the reaction Al(C2H5)Cl2* → Al(C2H5)Cl* + Cl* on Al/Ir-terminated IrAl(110) / rev-vdW-DF2 / Al-Cl separation at the saddle point for the dissociating bond 2.87 Å / ν$_{imag}$ of the transition state (magnitude, slab frozen) 93 cm⁻¹ / net atomic Bader charges summed over the adsorbate in the transition state 0.03 e / zero-point energy correction to the forward activation energy -0.01 eV
Cl-transfer step from adsorbed Al(CH$_{3}$)$_{3}$Cl to the Ru(0001) surface, Al(CH$_{3}$)$_{3}$Cl* → Al(CH$_{3}$)$_{3}$* + Cl* / rev-vdW-DF2 (remark: the barrier may be far too high, as the path may not begin at the reactant's lowest pose; further bonds break past the saddle) / Al-Cl separation at the saddle point for the dissociating bond 2.91 Å / ν$_{imag}$ of the transition state (magnitude, slab frozen) 47 cm⁻¹ / net atomic Bader charges summed over the adsorbate in the transition state -0.48 e / zero-point energy correction to the forward activation energy -0.04 eV